Calculated properties

Within r2SCAN meta-GGA, interstitial B at the Σ3 (112)[1-10] symmetric tilt grain boundary in RhAl with the CsCl structure (0.87 nm² per solute atom) (remark: not checked against measurements) is found to have an E_seg at the most stable site, relative to a bulk RhAl interstitial site (negative = bound) of -2.35 eV.